Calculated properties

We ran r2SCAN on P on Si's site next to interstitial F in 4H-SiC (space group P63mc) (4H polytype, charge 0, Cs symmetry, atom: the defect's F, with 3 Si and 6 C as neighbours) (remark: further local modes may be missing) and found that its single-atom (Einstein) wavenumber (stiffest axis, with all other atoms held) is 489 cm-1, its single-atom (Einstein) wavenumber (middle axis, with all other atoms held) is 479 cm-1 and its single-atom (Einstein) wavenumber (softest axis, with all other atoms held) is 465 cm-1.